Calculated properties

| formula | symmetry | theory | remark | heat of formation [eV per atom] |
|---|---|---|---|---|
| monoclinic PbAlAgS4 | C2, monoclinic | HSE06 hybrid DFT | - | -0.5 |
| monoclinic Na2GeBr3Cl2I | Cm, monoclinic | r2SCAN meta-GGA | doubtful: it includes the strain energy of another functional's geometry | -1.2 |
| tetragonal Co3Ti2Y | P4/mmm, tetragonal | DFT-LDA | doubtful: it includes the strain energy of another functional's geometry | -0.4 |
| VNiAs | Pnma | optB88-vdW | doubtful: it includes the strain energy of another functional's geometry | -0.3 |
| Hf2SnSSe5 | Cm | SCAN+rVV10 | - | -1.1 |
| rhombohedral FeHf2N | R-3m, rhombohedral | DFT (PBEsol) | - | -0.9 |
| tetragonal IrZrAs | P4/nmm, tetragonal | RPA@r2SCAN | - | -0.5 |
| orthorhombic PdCs2Te2 | Immm, orthorhombic | DFT-LDA | doubtful: it includes the strain energy of another functional's geometry | -0.8 |